Simulation summary

Compound & System & Method & Remark & Result \\
\hline
AlH(CH3)Cl adsorbed on Al/Ir-terminated IrAl(110) & - & rev-vdW-DF2 & a bond is so stretched that an adsorbate may be little more than its pieces & ΔZPVE on adsorption 0.04 eV; Bader net charge Q_ads 0.38 e; adsorption-induced work function change at a coverage of one adsorbate per 1.02 nm² -0.03 eV; highest adsorbate normal-mode frequency (harmonic approximation) 3009 cm-1 \\
H2O(ads) on NiAl(110) with Al/Ni termination & - & rev-vdW-DF2 & - & ΔZPVE on adsorption 0.07 eV; Bader net charge Q_ads -0.10 e; adsorption-induced work function change at a coverage of one adsorbate per 0.94 nm² -0.65 eV; highest adsorbate normal-mode frequency (harmonic approximation) 3584 cm-1 \\
CH3I on MnP-type RhSi(011), Si-terminated, in the b < a < c axis setting & - & rev-vdW-DF2 & - & ΔZPVE on adsorption 0.01 eV; Bader net charge Q_ads 0.09 e; adsorption-induced work function change at a coverage of one adsorbate per 1.58 nm² -0.42 eV; highest adsorbate normal-mode frequency (harmonic approximation) 3103 cm-1 \\
Al(N(CH3)2)2(Me-amd)(ads) on RhAl(110) (Al/Rh termination) & Me-amd: N,N'-dimethylacetamidinate & rev-vdW-DF2 & - & ΔZPVE on adsorption 0.09 eV; Bader net charge Q_ads -0.38 e; adsorption-induced work function change at a coverage of one adsorbate per 1.77 nm² -1.41 eV; highest adsorbate normal-mode frequency (harmonic approximation) 3066 cm-1 \\
H2 adsorbed on Si-terminated C49-TiSi2(021) (axes a < c < b) & - & rev-vdW-DF2 & - & ΔZPVE on adsorption 0.02 eV; Bader net charge Q_ads -0.01 e; adsorption-induced work function change at a coverage of one adsorbate per 1.36 nm² 0.00 eV; highest adsorbate normal-mode frequency (harmonic approximation) 4275 cm-1 \\
HMe-amd adsorbed on Al/Co-terminated CoAl(110) & HMe-amd: N,N'-dimethylacetamidine & rev-vdW-DF2 & - & ΔZPVE on adsorption 0.07 eV; Bader net charge Q_ads -0.67 e; adsorption-induced work function change at a coverage of one adsorbate per 0.91 nm² -1.43 eV; highest adsorbate normal-mode frequency (harmonic approximation) 3283 cm-1 \\
MoOCl2 adsorbed on tetragonal MoSi2(110) with mixed Mo/Si termination & - & rev-vdW-DF2 & - & ΔZPVE on adsorption 0.05 eV; Bader net charge Q_ads -1.94 e; adsorption-induced work function change at a coverage of one adsorbate per 1.25 nm² 0.41 eV; highest adsorbate normal-mode frequency (harmonic approximation) 518 cm-1 \\
HiPr-amd adsorbed on Cu(111) & HiPr-amd: N,N'-diisopropylacetamidine & rev-vdW-DF2 & - & ΔZPVE on adsorption 0.01 eV; Bader net charge Q_ads 0.04 e; adsorption-induced work function change at a coverage of one adsorbate per 1.41 nm² -1.26 eV; highest adsorbate normal-mode frequency (harmonic approximation) 3183 cm-1 \\
WOF3 adsorbate on W(110) & - & rev-vdW-DF2 & - & ΔZPVE on adsorption 0.03 eV; Bader net charge Q_ads -1.24 e; adsorption-induced work function change at a coverage of one adsorbate per 1.14 nm² 0.31 eV; highest adsorbate normal-mode frequency (harmonic approximation) 664 cm-1 \\
Rh(acac)3* on the Rh(211) surface & acac: acetylacetonate & rev-vdW-DF2 & - & ΔZPVE on adsorption -0.05 eV; Bader net charge Q_ads -0.07 e; adsorption-induced work function change at a coverage of one adsorbate per 1.78 nm² -1.33 eV; highest adsorbate normal-mode frequency (harmonic approximation) 3116 cm-1 \\
HCN/TiSi(210) (Si termination, lattice parameters b < c < a) & - & rev-vdW-DF2 & - & ΔZPVE on adsorption 0.06 eV; Bader net charge Q_ads -2.01 e; adsorption-induced work function change at a coverage of one adsorbate per 0.97 nm² -0.15 eV; highest adsorbate normal-mode frequency (harmonic approximation) 2989 cm-1 \\
AlH2(Me-amd) adsorbed on Al-terminated θ-CuAl2(001) & Me-amd: N,N'-dimethylacetamidinate & rev-vdW-DF2 & - & ΔZPVE on adsorption 0.03 eV; Bader net charge Q_ads -1.82 e; adsorption-induced work function change at a coverage of one adsorbate per 1.46 nm² -0.58 eV; highest adsorbate normal-mode frequency (harmonic approximation) 3004 cm-1 \\
SiI4 adsorbed on Si-terminated Mo3Si(110) & - & rev-vdW-DF2 & some starts fell apart, so it may be short-lived & ΔZPVE on adsorption 0 eV; Bader net charge Q_ads -0.59 e; adsorption-induced work function change at a coverage of one adsorbate per 1.35 nm² 0.30 eV; highest adsorbate normal-mode frequency (harmonic approximation) 342 cm-1 \\
N2 adsorbed on Al-terminated γ-TiAl(110) & - & rev-vdW-DF2 & - & ΔZPVE on adsorption 0.05 eV; Bader net charge Q_ads -2.27 e; adsorption-induced work function change at a coverage of one adsorbate per 1.37 nm² -0.07 eV; highest adsorbate normal-mode frequency (harmonic approximation) 1107 cm-1 \\
Al(N(CH3)2)2Cl adsorbed on the Al/Sc-terminated Al3Sc(111) surface & - & rev-vdW-DF2 & - & ΔZPVE on adsorption 0.04 eV; Bader net charge Q_ads -0.71 e; adsorption-induced work function change at a coverage of one adsorbate per 1.16 nm² -0.26 eV; highest adsorbate normal-mode frequency (harmonic approximation) 3031 cm-1 \\
HMe-amd adsorbed on Si-terminated IrSi(011) (axes b < a < c) & HMe-amd: N,N'-dimethylacetamidine & rev-vdW-DF2 & - & ΔZPVE on adsorption 0.07 eV; Bader net charge Q_ads -0.07 e; adsorption-induced work function change at a coverage of one adsorbate per 1.57 nm² -1.28 eV; highest adsorbate normal-mode frequency (harmonic approximation) 3072 cm-1 \\
C2H4 adsorbate on Ni(111) & - & rev-vdW-DF2 & - & ΔZPVE on adsorption 0 eV; Bader net charge Q_ads -0.22 e; adsorption-induced work function change at a coverage of one adsorbate per 0.85 nm² -0.62 eV; highest adsorbate normal-mode frequency (harmonic approximation) 3085 cm-1 \\
SiH3I* on Si-terminated t-WSi2(112) & - & rev-vdW-DF2 & - & ΔZPVE on adsorption 0.02 eV; Bader net charge Q_ads 0.07 e; adsorption-induced work function change at a coverage of one adsorbate per 1.24 nm² -0.44 eV; highest adsorbate normal-mode frequency (harmonic approximation) 2194 cm-1 \\
SiCl3OC(CH3)(CHC(CH3)(O)) adsorbed on Co/Si-terminated CoSi(100) & - & rev-vdW-DF2 & a lower, chelated state may have been missed & ΔZPVE on adsorption -0.04 eV; Bader net charge Q_ads -0.81 e; adsorption-induced work function change at a coverage of one adsorbate per 1.56 nm² -0.50 eV; highest adsorbate normal-mode frequency (harmonic approximation) 3065 cm-1 \\
CH3OH adsorbate on Ru(10-15) & - & rev-vdW-DF2 & - & ΔZPVE on adsorption 0.04 eV; Bader net charge Q_ads 0.02 e; adsorption-induced work function change at a coverage of one adsorbate per 1.35 nm² -0.41 eV; highest adsorbate normal-mode frequency (harmonic approximation) 3299 cm-1 \\
MoH2Cp2 adsorbed on Mo(110) & - & rev-vdW-DF2 & some starts fell apart, so it may be short-lived & ΔZPVE on adsorption -0.13 eV; Bader net charge Q_ads -1.12 e; adsorption-induced work function change at a coverage of one adsorbate per 1.75 nm² -0.94 eV; highest adsorbate normal-mode frequency (harmonic approximation) 3149 cm-1 \\
CH3I(ads) on TiN(100) with N/Ti termination & - & rev-vdW-DF2 & - & ΔZPVE on adsorption 0.01 eV; Bader net charge Q_ads -0.03 e; adsorption-induced work function change at a coverage of one adsorbate per 1.07 nm² -0.21 eV; highest adsorbate normal-mode frequency (harmonic approximation) 3095 cm-1 \\
TaCl4 adsorbed on the (110) facet of Al3Ta with Al as the terminating layer & - & rev-vdW-DF2 & the program warned about an electronic state & ΔZPVE on adsorption 0.02 eV; Bader net charge Q_ads -1.80 e; adsorption-induced work function change at a coverage of one adsorbate per 1.4 nm² 0.31 eV; highest adsorbate normal-mode frequency (harmonic approximation) 282 cm-1 \\
SiI2 adsorbed on the (111) facet of CoSi2 with Si as the terminating layer & - & rev-vdW-DF2 & - & ΔZPVE on adsorption 0.04 eV; Bader net charge Q_ads 0.01 e; adsorption-induced work function change at a coverage of one adsorbate per 1.12 nm² -0.09 eV; highest adsorbate normal-mode frequency (harmonic approximation) 404 cm-1 \\
H2O adsorbed on the (010) surface of ScSi with mixed Sc/Si termination (lattice parameters c < a < b) & - & rev-vdW-DF2 & - & ΔZPVE on adsorption 0.06 eV; Bader net charge Q_ads -0.09 e; adsorption-induced work function change at a coverage of one adsorbate per 1.16 nm² -0.08 eV; highest adsorbate normal-mode frequency (harmonic approximation) 3532 cm-1 \\
SiI3OCH(CH2N(CH3)2)(CH3)* on NiSi2(111) (Si-terminated) & - & rev-vdW-DF2 & - & ΔZPVE on adsorption 0.05 eV; Bader net charge Q_ads -0.01 e; adsorption-induced work function change at a coverage of one adsorbate per 1.54 nm² -0.65 eV; highest adsorbate normal-mode frequency (harmonic approximation) 3065 cm-1 \\
CHCNH2 adsorbate on Co(0001) & - & rev-vdW-DF2 & - & ΔZPVE on adsorption 0.04 eV; Bader net charge Q_ads -0.60 e; adsorption-induced work function change at a coverage of one adsorbate per 0.85 nm² -1.00 eV; highest adsorbate normal-mode frequency (harmonic approximation) 3557 cm-1 \\
SiF4 on Ni-terminated delta-Ni2Si(100) (axes b < a < c) & - & rev-vdW-DF2 & - & ΔZPVE on adsorption 0.01 eV; Bader net charge Q_ads -0.06 e; adsorption-induced work function change at a coverage of one adsorbate per 1.05 nm² -0.20 eV; highest adsorbate normal-mode frequency (harmonic approximation) 989 cm-1 \\
N2 adsorbed on the (100) facet of RuAl with Al as the terminating layer & - & rev-vdW-DF2 & - & ΔZPVE on adsorption 0.07 eV; Bader net charge Q_ads -2.34 e; adsorption-induced work function change at a coverage of one adsorbate per 1.07 nm² 0.22 eV; highest adsorbate normal-mode frequency (harmonic approximation) 998 cm-1 \\
HI adsorbed on Si-terminated HfSi(210) (axes b < c < a) & - & rev-vdW-DF2 & - & ΔZPVE on adsorption 0.04 eV; Bader net charge Q_ads -0.04 e; adsorption-induced work function change at a coverage of one adsorbate per 1.07 nm² -0.38 eV; highest adsorbate normal-mode frequency (harmonic approximation) 1949 cm-1 \\
CH3C(CH2)CH3 adsorbed on Si-terminated Mo5Si3(110) & - & rev-vdW-DF2 & - & ΔZPVE on adsorption 0.04 eV; Bader net charge Q_ads -1.14 e; adsorption-induced work function change at a coverage of one adsorbate per 1.01 nm² -0.50 eV; highest adsorbate normal-mode frequency (harmonic approximation) 2994 cm-1 \\
IrF3 adsorbate on Ir(211) & - & rev-vdW-DF2 & some starts fell apart, so it may be short-lived & ΔZPVE on adsorption 0.03 eV; Bader net charge Q_ads -0.73 e; adsorption-induced work function change at a coverage of one adsorbate per 1.09 nm² 0.63 eV; highest adsorbate normal-mode frequency (harmonic approximation) 587 cm-1 \\